Computed values

ωB97X gives Ba4SnS5 (space group I4/m) (remark: doubtful) a R(589 nm) of 10.77 % and an extinction coefficient at 589 nm of 0.000. SOGGA gives Mg2Zr2PdAuIn2 (space group P-4m2) a R(589 nm) of 45.85 %, a real refractive index (589 nm) of 3.099, an extinction coefficient at 589 nm of 2.468, a real refractive index (193 nm) of 1.207 and an extinction coefficient at 193 nm of 2.470. DFT (PBEsol) gives a calcium atom occupying a gadolinium lattice site in GdCu4In (space group F-43m) (1 in 4) a R(589 nm) of 72.34 %, a real refractive index (589 nm) of 2.918, an extinction coefficient at 589 nm of 5.181, a real refractive index (193 nm) of 0.912 and an extinction coefficient at 193 nm of 2.040. optPBE-vdW gives ordered Sn0.5GeSi1.5C (space group Pm) a R(589 nm) of 41.80 %, a real refractive index (589 nm) of 4.017, an extinction coefficient at 589 nm of 1.562, a real refractive index (193 nm) of 1.125 and an extinction coefficient at 193 nm of 2.645. DFT (PBEsol) predicts that ordered PbSe0.375Te0.25S0.375 (space group P2/m) has a R(589 nm) of 59.97 %, an extinction coefficient at 589 nm of 3.371, a real refractive index (193 nm) of 1.171 and an extinction coefficient at 193 nm of 1.455. r2SCAN meta-GGA gives NbMoSiGe3 (space group Amm2) a R(589 nm) of 55.19 %, a real refractive index (589 nm) of 4.785, an extinction coefficient at 589 nm of 3.041, a real refractive index (193 nm) of 2.534 and an extinction coefficient at 193 nm of 3.671. r²SCAN+rVV10 gives a bismuth atom occupying a lead lattice site in galena (lead sulfide) (space group Fm-3m) (1 in 16) a R(589 nm) of 44.05 %, a real refractive index (589 nm) of 4.720, an extinction coefficient at 589 nm of 1.013, a real refractive index (193 nm) of 0.783 and an extinction coefficient at 193 nm of 1.684. DFT (PBEsol) predicts that Ba2Sr2SnS5 (space group Cm) (remark: doubtful) has a R(589 nm) of 17.42 % and an extinction coefficient at 589 nm of 0.010. TPSS gives Sc2As (space group P4/nmm) a R(589 nm) of 39.15 %, a real refractive index (589 nm) of 2.959, an extinction coefficient at 589 nm of 1.944, a real refractive index (193 nm) of 1.645 and an extinction coefficient at 193 nm of 2.186. r2SCAN meta-GGA predicts that C15 NbCo2 (space group Fd-3m) (remark: doubtful: two programs disagree under PBEsol) has a R(589 nm) of 59.93 %, an extinction coefficient at 589 nm of 3.660 and an extinction coefficient at 193 nm of 2.628. DFT (PBEsol) predicts that Ga5N3Se2S (space group Pmm2) has a R(589 nm) of 27.54 %, a real refractive index (589 nm) of 3.160, an extinction coefficient at 589 nm of 0.373, a real refractive index (193 nm) of 2.136 and an extinction coefficient at 193 nm of 2.236. r2SCAN meta-GGA predicts that EuOBr (europium oxybromide) (space group P4/nmm) has a R(589 nm) of 11.02 %, a real refractive index (589 nm) of 1.964, an extinction coefficient at 589 nm of 0.208, a real refractive index (193 nm) of 2.647 and an extinction coefficient at 193 nm of 0.796.